Calculated properties

## thermal ALD of CuAl on Al/Cu-terminated η2-CuAl(001) (axes b < c < a) from [Cu(iPr-amd)]2, then AlI3, then H2, doses: 10 Pa for 2 s then 100 Pa for 10 s then 100 Pa for 10 s, with 5 s purges, iPr-amd: N,N'-diisopropylacetamidinate
a mean-field microkinetic model on r2SCAN+rVV10//rev-vdW-DF2 (worse than guessing on published processes) results
remark: this model missed its lab check; growth from the precursor alone may be false; the precursor already loosens a ligand as it lands; the model has no sink for the precursor's carbon, so any that stays limits growth; no growth of CuAl, with solid C favoured; that may be false, as this functional puts deposition too far uphill
net Al gain per ALD cycle at a substrate temperature of 200 °C: -0.012 atoms/nm²
net Cu gain per ALD cycle at a substrate temperature of 200 °C: 0.00 atoms/nm²

## thermal ALD of Ni2Al3 on Al-terminated Ni2Al3(10-11) from Ni(iPr-dad)2, then Al(CH3)3, then H2, doses: 10 Pa for 2 s then 100 Pa for 10 s then 100 Pa for 10 s, with 5 s purges, iPr-dad: 1,4-diisopropyl-1,4-diazabutadiene
a mean-field microkinetic model on r2SCAN+rVV10//rev-vdW-DF2 (worse than guessing on published processes) results
remark: this model missed its lab check; the precursor already loosens a ligand as it lands; the model has no sink for the precursor's carbon, so any that stays limits growth; saturation is unsure, as dense layers rebuild the surface; no growth of Ni2Al3, with solid AlN favoured; that may be false, as this functional puts deposition too far uphill
net Al gain per ALD cycle at a substrate temperature of 100 °C: 0.00 atoms/nm²
net Ni gain per ALD cycle at a substrate temperature of 100 °C: 0.00 atoms/nm²
net Al gain per ALD cycle at a substrate temperature of 200 °C: 0.00 atoms/nm²
net Ni gain per ALD cycle at a substrate temperature of 200 °C: 0.00 atoms/nm²

## thermal ALD of CoAl on Al/Co-terminated CoAl(110) from Co(iPr-dad)2, then Al(N(CH3)2)3, then H2, doses: 10 Pa for 2 s then 100 Pa for 10 s then 100 Pa for 10 s, with 5 s purges, iPr-dad: 1,4-diisopropyl-1,4-diazabutadiene
a mean-field microkinetic model on optB88-vdW//rev-vdW-DF2 (worse than guessing on published processes) results
remark: this model missed its lab check; the model has no sink for the precursor's carbon, so any that stays limits growth; no growth of CoAl, with solid AlN favoured; that may be false, as this functional puts deposition too far uphill
net Al gain per ALD cycle at a substrate temperature of 100 °C: 0.0052 atoms/nm²

## thermal ALD of ZrAl3 on Al-terminated D023-ZrAl3(110) from Zr(N(CH3)2)4, then Al(CH3)3, doses: 10 Pa for 2 s then 100 Pa for 10 s, with 5 s purges
a mean-field microkinetic model on r2SCAN+rVV10//rev-vdW-DF2 (worse than guessing on published processes) results
remark: this model missed its lab check; growth from the precursor alone may be false; the model has no sink for the precursor's carbon, so any that stays limits growth; saturation is unsure, as dense layers rebuild the surface; no growth of ZrAl3, with solid AlN favoured; that may be false, as this functional puts deposition too far uphill
net Al gain per ALD cycle at a substrate temperature of 100 °C: 0.00 atoms/nm²
net Zr gain per ALD cycle at a substrate temperature of 100 °C: 0.00 atoms/nm²